Computed values

PBEsol predicts that K<sub>3</sub>GdF<sub>6</sub> in P2<sub>1</sub>/c (remark: the highest polar mode's) has a TO phonon at Γ of 372 cm⁻¹. AM05 gives diamond-cubic germanium in Fd-3m (remark: the same as without the splitting, since it has no polar mode) a highest phonon at Γ with LO-TO splitting of 286 cm⁻¹. As measured, it has a zone-centre LO phonon of 9.02 THz (diamond).